PrAuAl (Pnma) was studied in r2SCAN, where its ε′(633 nm) equals -3.6 and its imaginary part of the relative permittivity at 633 nm equals 18.
Within r2SCAN, YCo3Al2 (P6/mmm) is found to have an ε′(633 nm) of -3.3 and an imaginary part of the relative permittivity at 633 nm of 17.
Within r2SCAN, tetragonal intermetallic TaRu2Au (No. 123) is found to have an ε′(633 nm) of 16 and an imaginary part of the relative permittivity at 633 nm of 39.
Within r2SCAN, YPt3P (I4mm) is found to have an ε′(633 nm) of -5.1 and an imaginary part of the relative permittivity at 633 nm of 17.
tetragonal thulium magnesium germanide (Tm2MgGe2) (No. 127) was studied in r2SCAN, where its ε′(633 nm) equals 12 and its imaginary part of the relative permittivity at 633 nm equals 19.
orthorhombic intermetallic V2W3Cr (No. 65) was studied in r2SCAN, where its ε′(633 nm) equals 3.9 and its imaginary part of the relative permittivity at 633 nm equals 25.
hexagonal intermetallic CoIr (No. 187) was studied in r2SCAN, where its ε′(633 nm) equals -9.0 and its imaginary part of the relative permittivity at 633 nm equals 41.
Within r2SCAN, monoclinic intermetallic MgPt2Zn2 (No. 12) is found to have an ε′(633 nm) of -8.2 and an imaginary part of the relative permittivity at 633 nm of 12.
hexagonal Zr4SnN2S (No. 187) was studied in r2SCAN, where its ε′(633 nm) equals -1.3 and its imaginary part of the relative permittivity at 633 nm equals 18.
Within r2SCAN, orthorhombic intermetallic Mg14NiCu (No. 38) is found to have an ε′(633 nm) of -32 and an imaginary part of the relative permittivity at 633 nm of 18.
Within r2SCAN, monoclinic intermetallic In5Sn (No. 12) is found to have an ε′(633 nm) of -38 and an imaginary part of the relative permittivity at 633 nm of 26.
Within r2SCAN, La3Mg3Pd2Pt (P-62m) is found to have an ε′(633 nm) of -9.2 and an imaginary part of the relative permittivity at 633 nm of 14.